First-principles data

r²SCAN run on melt-quenched amorphous InGaZnO₄ (quench rate 3 K/ps), H atom (neighbours In at 1.78 Å (which has 5 O), In at 2.03 Å (4 O); nearest O at 2.54 and 2.55 Å) at an O vacancy holding one H (charge -1; as H on metal; the missing O was bonded to 2 In and 1 Zn; nearest metals Zn at 1.4 Å, Ga at 1.5 Å, In at 2.4 Å, Zn at 2.9 Å and Zn at 3.5 Å) (remark: such values missed their lab check, which had only other elements; a learned potential made the glass; metals trap two of the electrons, and in HSE06 such forms are almost never as stable as charge +1) finished: C_Q (e²qQ/h) of ²H = 0.052 MHz, EFG asymmetry parameter η = 0.48